DFT results

According to HSE06, an aluminum-site vacancy in corundum (Al2O3) (charge 0, spin 3/2, about C3 symmetry, nucleus: Al with 6 O at 1.85 to 1.97 Å, 4.0 Å from the atom with the most spin, mean of 3 alike) (remark: the ground state is unsure; the isotropic part lacks core polarization) has a principal ²⁷Al hyperfine value (smallest in size) of 0.81 MHz, a principal ²⁷Al hyperfine value (middle in size) of 0.91 MHz and a principal ²⁷Al hyperfine value (largest in size) of 2.84 MHz.
According to HSE06, hydrogen in an interstitial position next to a nitrogen-site vacancy in AlN (charge +1, spin 1/2, about C1 symmetry, nucleus: Al with 3 N at 1.85 to 1.89 Å, 3.17 Å from the atom with the most spin) (remark: this charge is never the stable one; the isotropic part lacks core polarization) has a principal ²⁷Al hyperfine value (smallest in size) of 195 MHz, a principal ²⁷Al hyperfine value (middle in size) of 196 MHz and a principal ²⁷Al hyperfine value (largest in size) of 258 MHz.